compound; system; method; remark; d_min(O_ads-Hf_surf) [Å]; d_min(C_ads-O_surf) [Å]
hexafluoroacetylacetone (enol) adsorbed on amorphous HfO2 with 6.7 F per nm²; molecular adsorption, coverage 0.84 nm⁻²; r²SCAN+rVV10; "one small patch, and a learned potential made the glass; the surface is metastable, as it has a lower form; a bond of the surface opens"; 2.07; 1.45